the reaction HF* + O* → OH* + F* on Si-terminated tetragonal WSi2(112) by harmonic transition-state theory on rev-vdW-DF2 (remark: this method missed its lab check on barriers; the saddle is mainly another motion than the bond's breaking) → log10 of the backward rate constant in site⁻¹ s⁻¹ at 300 °C and unit coverages -2.7
clean Ge(001)-2×1, reaction GaCl3(g) → GaCl2* + Cl* (dissociative adsorption; the two halves go to opposite ends of two neighbouring dimers) at whichever two nearby dimer atoms give the lowest path (bare Ge and bare Ge), 2.56 nm² cell by transition-state theory on RPBE//r2SCAN+rVV10 (remark: r2SCAN+rVV10 missed its lab check on barriers; a higher saddle may lie on the way; a lower path may exist) → base-10 logarithm of the rate constant (s⁻¹) at 300 °C, with the adsorbed state as the initial state 7.9, base-10 logarithm of the rate constant (s⁻¹) at 400 °C, with the adsorbed state as the initial state 8.6, base-10 logarithm of the rate constant (s⁻¹) at 500 °C, with the adsorbed state as the initial state 9.1
Ga1 In1 O4 Zn1 (space group R3m), N incorporated on the O sublattice (NO), on the 3a site with 3 Ga neighbours at a mean 1.91 Å, with the pure elements as reservoirs by hybrid DFT (HSE06) (remark: not converged with the cell's size; not checked against measurements) → formation energy at the VBM for charge state +1 4.25 eV
interstitial H near the interface of Hf0.5Zr0.5O2/SiO2 on Si(001), 1.4 Å into the amorphous Hf0.5Zr0.5O2 from interface 3, the second interface of SiO2 with Hf0.5Zr0.5O2, bonded to 1 O at charge +1, bonded to 2 Hf + 1 Zr at charge -1 by hybrid DFT (HSE06) (remark: one site in one model) → total spin magnetic moment (q = +1) 0.00 Bohr magnetons, H–O bond length, the shortest bond of the H atom, in charge state +1 0.976 Å, atomic charge of H in the intrinsic atomic orbital basis, charge state +1 0.39 e
gas-phase dissociative electron attachment e⁻ + AlHMeCl → AlMeCl + H⁻ by B2GP-PLYP-D3(BJ)//ωB97X-D3(BJ) (remark: not checked against measurements) → thermochemical reaction threshold ΔE(0 K) 2.98 eV
reaction W(N(CH3)2)* + H* → W* + HN(CH3)2* on W(110) by RPBE//rev-vdW-DF2 (remark: this method puts whole depositions too far uphill) → reaction energy with each species adsorbed separately 0.43 eV
clean ($\bar{1}$11) face of ZrO$_{2}$ in the monoclinic phase, surface Zr atom (bonded to 6 O, and to Cl of the adsorbate; 1.4 Å below the adsorbate-free surface's top heavy atom; one of 4 alike) beside the adsorbed product of the step HfCl3* → HfCl2* + Cl* (earlier: HfCl4 dissociates at its bond to Cl), coverage 0.75 per nm² by HSE06 ΔSCF on r2SCAN+rVV10 geometries (remark: its lab check passed, but had no case like this; its calibration, in a metal, may not carry over; the product may have lower forms; less sure for a transition metal in a compound) → BE(Zr 3d5/2) relative to E$_{vac}$ of the surface prior to adsorption (single-line experimental calibration) 186.97 eV
amorphous HfO2 with 6.7 OH per nm², tetrakis(ethylmethylamido)hafnium adsorbed on a full inhibitor layer of acetylacetone (enol) (bound by Hacac + OH* → C5H7O2* + H2O; 3.3 per nm²), 1.19 nm² cell, gas at 10 Pa by transition-state theory on HSE06-D3(BJ)//r2SCAN+rVV10 (remark: not checked against measurements; crowded by its periodic images; one patch of a glass that a learned potential made; with estimated vibrations) → log10 of the equilibrium fractional coverage of the molecular (non-dissociated) precursor state at 250 °C, ignoring its reactions -9.5
the gas-phase reaction MoOCl4 + Si(OH)(OSiH3)3 → MoO(OH)Cl3 + SiCl(OSiH3)3, second reactant: a molecular model of a lone silanol; surface modeled: silica by PW6B95-D3(BJ)//ωB97X-D3(BJ) (remark: not checked against measurements) → Δ$_{r}$H(298 K) 20.3 kJ/mol
CO⁺ formation by elimination of neutral W(CO)$_{4}$ from gas-phase W(CO)$_{5}$⁺ by ωB97M-V//ωB97X-D3(BJ) (remark: not checked against measurements; far from the other functionals) → E$_{diss}$ at 0 K 8.14 eV
CH$_{3}$I adsorbed on C49 TiSi$_{2}$(021) with Si termination (a < c < b setting) by optB88-vdW//rev-vdW-DF2 (remark: the same calculation in rev-vdW-DF2 missed its lab check on binding energies) → Gibbs adsorption energy within the harmonic approximation at 200 °C and 10 Pa 0.57 eV, Gibbs adsorption energy within the harmonic approximation at 300 °C and 10 Pa 0.79 eV, Gibbs adsorption energy within the harmonic approximation at 400 °C and 10 Pa 1.01 eV
wurtzite AlN (space group P63mc), interstitial B, charge +3, no free-carrier scattering, 1e20 defects/cm³, averaged over directions by PBEsol (partly with r2SCAN force constants) + T-matrix and Boltzmann transport (remark: the same calculation in r2SCAN missed its lab check on dopants that give free carriers; the defect's scattering is probably a little low; from a small supercell, whose images affect the defect strongly) → reduction in lattice thermal conductivity at room temperature 62 %, 1/κ$_{defective}$ − 1/κ$_{pristine}$ at room temperature 5.3 m K/kW
bcc Nb, (110) top surface, current in that plane and perpendicular to [1-11], single crystal with fully diffuse surfaces by r2SCAN + a Boltzmann size-effect model (remark: the phonons aren't converged) → thin-film resistivity at 295 K and 5 nm thickness 23.5 μΩ-cm, thin-film resistivity at 295 K and 10 nm thickness 21.5 μΩ-cm, thin-film resistivity at 295 K and 20 nm thickness 20.5 μΩ-cm
3-atom Rh cluster on θ-TaN(0001) with a full layer of NH in the sites of the next N, lowest form found, unreacted with the surface by RPBE (remark: the same calculation in r2SCAN+rVV10 missed its lab check; rests on an intact structure that is metastable against reacting with the surface; an idealized termination) → energy gain per atom on clustering of isolated adatoms (positive if clustering is favourable) 1.20 eV, dissociation energy for loss of one atom as an isolated adatom 2.13 eV, formation energy per atom with respect to bulk metal 2.86 eV, per-atom atomization energy of the supported cluster, to free atoms and the bare surface 2.12 eV
CH$_{4}$* dissociation to CH$_{3}$* + H* over Si-terminated HfSi(210) (lattice constants b < c < a) by rev-vdW-DF2 (remark: this method missed its lab check) → barrier height from the adsorbed reactant to the transition state 1.11 eV, transition-state energy referenced to the vapour-phase reactant 0.81 eV
AlHCl* → AlCl* + H* on Ir(111) by rev-vdW-DF2 (remark: this method missed its lab check; a bond is so stretched that an adsorbate may be little more than its pieces) → barrier height from the adsorbed reactant to the transition state 0.16 eV
reaction Ni(tmeda)Cl2(g) + [Al(CH3)3]2(g) → Ni(s) + 2 Al(CH3)2Cl(g) + tmeda(g) + C2H2(g) + 2 H2(g), tmeda: tetramethylethylenediamine by ωB97M-V with measured sublimation enthalpies (remark: this method missed its lab check) → change in enthalpy on reaction, ΔH, at 298 K 2.59 eV
Pt(111) surface, no adsorbates or surface termination groups, reaction H2 → H* + H* (dissociative adsorption), 1.07 nm² cell by r2SCAN+rVV10 (remark: its electronic state is in doubt) → zero-point vibrational contribution to ΔE$_{ads}$ in the pre-reaction state 0.02 eV, difference in zero-point energy between the product and the separated reactants (product minus reactants) 0.07 eV
gas-phase reaction HfCl2(OiPr)2 → HfCl2(OiPr) + OiPr by a collision-limit estimate on ωB97M(2)//PBE0-D3(BJ) (remark: not checked against measurements) → upper limit of log10 k∞ (k∞ in s⁻¹) at 200 °C -37.5, upper limit of log10 k∞ (k∞ in s⁻¹) at 300 °C -27.5, upper limit of log10 k∞ (k∞ in s⁻¹) at 400 °C -20.5
one Pd atom on a perfect, vacancy-free 1H-NbS$_{2}$ ML sheet (freestanding), where it lands, in a periodic sheet of 48 atoms by rev-vdW-DF2 → work function on the side with the atom 5.84 eV
polar orthorhombic (Pca21) Hf0.5Zr0.5O2 with Ga on 18.8% of the cation sites and compensating vacancies on 4.69% of the O sites, stress-free, one quasi-random Hf13Zr13Ga6O61 cell by DFT (LDA) → mean static k value at fixed strain 22.7, ε$_{aa}$(0) at fixed strain, a being the long axis 20.9, static dielectric constant along b at fixed strain 23.9, static dielectric tensor component ε$_{33}$ at fixed strain, with 3 along the polar axis c 23.4
dissociation of adsorbed SiHN(CH$_{3}$)$_{2}$ into adsorbed N(CH$_{3}$)$_{2}$ and SiH on the Si-terminated NbSi$_{2}$(10$\bar{1}$2) surface by rev-vdW-DF2 (remark: the barrier may be too low, as DFT didn't follow the whole path) → TS N···Si distance (bond cleavage) 2.49 Å, abs(ν$_{imag}$) at the TS, rigid slab 92 cm⁻¹, Bader charge on the adsorbate in the transition state (net) -0.75 e, ZPE difference between transition state and initial state -0.04 eV
Al(CH$_{3}$)ClF on Al/Rh-terminated RhAl(110) by detailed balance with unit sticking on RPBE//rev-vdW-DF2 (remark: the same calculation in rev-vdW-DF2 missed its lab check on binding energies; some starts fell apart, so it may be short-lived) → lg(k$_{des}$/s⁻¹) at T = 200 °C 7.9, lg(k$_{des}$/s⁻¹) at T = 300 °C 9.5, lg(k$_{des}$/s⁻¹) at T = 400 °C 10.7
WN (space group Pm3̄m), Au incorporated on the N sublattice by DFT (r2SCAN) (remark: not checked against measurements) → heat of solution of gold (references: bulk Au, N$_{2}$) 5.51 eV